Calculated properties

Q: What does r²SCAN+rVV10 give for RbAu3Si (space group R3)?
A: The calculated HOMO-LUMO gap is 0.092 eV.